First-principles data

We ran LAK on r2SCAN geometries on an O atom (bonded to 1 In and 3 Zn; 2.80 Å from the defect) at interstitial H (charge -1; as H on metal; nearest metals In at 2.0 Å, In at 2.1 Å, Zn at 2.4 Å, Zn at 2.6 Å and Zn at 2.7 Å) in indium zinc oxide (amorphous, 1 In per 3 Zn) (remark: such values missed their lab check; a learned potential made the glass; usually not the lowest form at this charge) and found that its quadrupole coupling C_Q of ¹⁷O is -0.89 MHz.